Calculated properties

(001)-oriented ZrGeO<sub>4</sub> surface in I4<sub>1</sub>/a, 13.2 Å thick film by DFT (PBEsol) => ionization potential 7.6 eV